Compound  Space group  System  Method  Heat of formation [eV/atom]  measured
Ga4Sb2SnTe  No. 121  -  HSE  -0.23  -
LiLa2NbO6  P21/c  no spin  r2SCAN+U  -3.41  -
Pr2Au3Sb  Pmm2  -  r²SCAN  -0.90  -
GaLaMnO5  No. 55  -  r2SCAN+U  -2.65  -
Sc2Zr3N4  P-3m1  -  r²SCAN  -1.85  -
double perovskite CaMnO6Ti2  No. 105  -  r2SCAN+U  -3.13  -
Cd4TeSe3  P-43m  -  B3LYP  -0.76  -
GaMoO4  No. 109  -  r2SCAN+U  -2.03  -
ZnInAsSe  Pmn21  -  r2SCAN+rVV10  -0.56  -
Pd4PrSb2  No. 136  -  r²SCAN  -0.76  -
B4F2Nd4O11  No. 15  -  r2SCAN+rVV10  -3.45  -
KO8S2Sc  No. 12  -  r2SCAN+rVV10  -2.25  -
cubic pyrochlore yttrium pyrogermanate  -  -  r2SCAN+U  -2.95  -
Ni6Ge2B  P-62m  -  r²SCAN  -0.28  -
ordered Mg0.8Cd0.2Se  No. 36  -  r²SCAN  -1.33  -
2H-silicon carbide  -  -  r2SCAN+rVV10  -0.32  SiC (3C, F-43m): formation enthalpy -66.9 kJ/mol (300 K)
In6MoO12  No. 148  -  r2SCAN+rVV10  -1.94  -
Ga2PtSr2Zn  No. 8  spin-paired calculation  r²SCAN  -0.63  -
defect chalcopyrite zinc gallium selenide  No. 82  -  r²SCAN  -0.77  -
NbSn  No. 194  -  r²SCAN  0.25  -
YB6  Pm-3m  -  GGA-PBEsol  -0.40  -
Fe2LuSi2  No. 139  -  r²SCAN  -0.56  -
Cd4P3Rb  No. 123  -  r2SCAN+rVV10  -0.26  -
GePd2Y  No. 62  -  r²SCAN  -0.94  -
Ni (nickel)  -  -  r²SCAN  0.00  -
HfN3Sc2  No. 164  -  r²SCAN  -2.15  -
MnIrO4  Cmmm  -  r2SCAN+rVV10  -1.50  -
RbH2I3O9  P1  -  HSE06+D3  -0.63  -
AgFe3Pt4  No. 123  -  r²SCAN  -0.27  -
Ca2O4Ti  No. 91  -  r2SCANh  -3.35  -
RbSm3F10  Fm-3m  -  r²SCAN  -4.28  -
Ca3Ga2O6  No. 4  -  HSE  -2.49  -